Calculated properties

At the B2GP-PLYP-D3(BJ)//ωB97X-D3(BJ) level, F⁺ fragment ion production via e⁻ + SiHF$_2$ → SiHF + F⁺ + 2e⁻ in the gas phase (remark: not checked against measurements) shows a minimum energy thermochemically required for the reaction at 0 K of 22.61 eV. According to r2SCAN+rVV10, a two-layer vdW heterostructure stacked AbA BcB with WSe$_2$ beneath WSSe (S-W-Se from the bottom) (stacking notation starts at the bottom, capitals mark anions, common in-plane lattice imposed on the layers) (remark: not checked against measurements) has an interlayer spacing d (between the facing atomic planes) of 3.168 Å, an electrostatic potential difference (vacuum above minus vacuum below) of 584.8 mV, a rigid-layer shear mode frequency of 15.5 cm^-1, an interlayer breathing mode frequency in the rigid-layer approximation of 25.9 cm^-1 and a bottom-to-top interlayer electron transfer Δn of 3.85 ×10¹² cm⁻². At the transition-state theory on r2SCAN+rVV10 level, tetrakis(dimethylamido)zirconium adsorbed on a full inhibitor layer of bis(dimethylamino)dimethylsilane (bound by SiMe2(NMe2)2 → SiC4H12N* + C2H6N*; 1.1 per nm²) on clean (100)-oriented TiN surface (1.78 nm² surface unit cell, gas-phase pressure of 10 Pa) (remark: not checked against measurements; with estimated vibrations) shows a common logarithm of the fraction of sites occupied by the intact molecule at equilibrium at 250 °C, disregarding reactions of -7.6. At the RPBE//rev-vdW-DF2 level, the reaction TaHCp2* → TaH(Cp)* + (Cp)* on Si-terminated TaSi2(10-12) (remark: the barrier may be far too high, as the path may not begin at the reactant's lowest pose) shows an activation barrier relative to the adsorbed reactant of 1.20 eV. At the ωB97M-V on a saddle from the learned potential OrbMol-v2 level, the gas-phase oxygen atom transfer reaction Ru(C$_6$H$_6$) + N$_2$O → RuO(C$_6$H$_6$) + N$_2$ (remark: not checked against measurements; DFT didn't confirm this saddle) shows a transition-state electronic energy relative to the separated reactants (triplet path, step 1 of 2) of -3.2 kJ/mol. According to rev-vdW-DF2, the dissociation of adsorbed CHCHCHCHCC into adsorbed CCHCHCHCC and H on Mo(111) has a stretched C-H bond length in the TS geometry (bond breaking) of 1.45 Å, a magnitude of the imaginary vibrational wavenumber at the saddle point, slab kept rigid of 783 cm^-1, a q$_{ads}$(TS), net Bader charge of -2.64 e and a ΔZPE‡ (forward) of -0.13 eV. According to rev-vdW-DF2, Ta((CH3)3CN)(N(CH3)2)3(NH3) adsorbed on N-terminated ε-TaN(10-11) has a length of the longest Ta-N bond within the adsorbed species of 2.61 Å and a length of the longest C-N bond within the adsorbed species of 1.49 Å. According to HSE, the Σ9 (221)[1-10] symmetric tilt grain boundary in diamond-cubic C (remark: not checked against measurements) has an E$_{GB}$ of 1.298 J/m^2. At the r2SCAN+rVV10 with HSE06 band edges level, Mn at the Ge position in rhombohedral GeTe (remark: this method missed its lab check) shows an only stable charge state q of 0.00 e. At the rev-vdW-DF2 level, a 3-layer stack of MoSi2N4 in AbBcBbA BcCaCcB CbBaBbC stacking (sites lettered from the bottom, anions in capitals) (remark: not checked against measurements) shows a valence band edge referenced to the upper vacuum level of -5.429 eV and a CB edge position vs. top vacuum level of -3.831 eV. According to r2SCAN-D4//ωB97X-D3(BJ), the gas-phase dissociative electron attachment e⁻ + Me2NNH2 → CH3N(CH2)NH2⁻ (as loosely held pieces) + H (parent molecule: 1,1-dimethylhydrazine) (remark: not checked against measurements) has a minimum energy thermochemically required for the reaction at 0 K of 2.76 eV. According to ωB97X-D3(BJ), the gas-phase abstraction pathway from SiBr$_4$ + H to SiBr$_3$ + HBr has a Si–Br bond distance (reacting bond, first reactant) of 2.18 Å, a Si–Br Mayer bond order in the first reactant (reacting bond) of 1.26 and a net charge on the Si atom in reactant 1 by Hirshfeld partitioning of 0.25 e.